Calculated properties

| Compound | Symmetry | Functional | Remark | DOS within ~0.2 eV of E_F [states/eV per atom] |
|---|---|---|---|---|
| TiRu₂MoN₄ | #164 | mBEEF | - | 0.899 |
| In₃BiTe₄ | #139 | TM | doubtful | 0.541 |